Simulation summary

Formula  Space group  Functional  Remark  Maximum zone-center phonon frequency (no LO-TO splitting) [1/cm]
Hf2Ta3C5  R-3m  PET-MAD-S 1.6 (machine-learned potential)  without LO-TO splitting  660